Simulation summary

Within r²SCAN+U, Li3V2O5 (Fddd) is found to have a crystallographic density Dx of 3.89 g/cm3 and an E_compound − E_competing phases of 28 meV atom⁻¹. Within r²SCAN+rVV10, SrGdBi (I4/mmm) is found to have a mean atomic volume of 34.5 Å³/atom. Na2Tl10O5Cl2 (P2/m) was studied in r²SCAN+rVV10, where its mean atomic volume equals 23.3 Å³/atom. Within r²SCAN+U+rVV10, CuFeCl4 (C2221) is found to have a max. atomic moment of 3.58 μ_B, a magnetization of 0.00 T and a ferromagnetic stabilization energy relative to the lowest competing magnetic order of -2.3 meV per magnetic atom. Within HSE06, Rb2MoBr6 (I4/mmm) is found to have a computed band gap of 1.21 eV. SbBO3 (R3c) was studied in HSE06, where its computed band gap equals 4.66 eV. CsMgF3 (R-3m) was studied in r²SCAN, where its computed band gap equals 7.93 eV. Within r²SCAN+U, La2CoCrO6 (P-1) is found to have a mean atomic volume of 11.9 Å³/atom.